{"compound": "Sc2PdCu2", "system": "(110) film, about 12 Å thick (on the ordered crystal's own axes)", "method": "HSE", "work function [eV]": 3.78}
{"compound": "SrRuAlO6", "space_group": "P312", "method": "PBEsol+DMFT", "max. long-lived d moment (PM state) [μB]": 0.583, "largest instantaneous d-shell magnetic moment [μB]": 1.766}
{"compound": "RuZn3 (100)", "space_group": "I4/mmm", "system": "9.3 Å film", "method": "r²SCAN", "surface energy [J m⁻²]": 1.86}
{"compound": "GdNbO4 (110)", "space_group": "C2/c", "system": "4.8 Å film", "method": "HSEsol", "ionization potential (IP) [eV]": 7.09}